DFT results

SrAl2Ge2 in P-3m1, trigonal / DFT (r2SCAN) / density 4.12 g/cm³ / energy above competing phases -121 meV/atom / cohesive energy 3.84 eV/atom / states at Fermi level 0.05 per eV per atom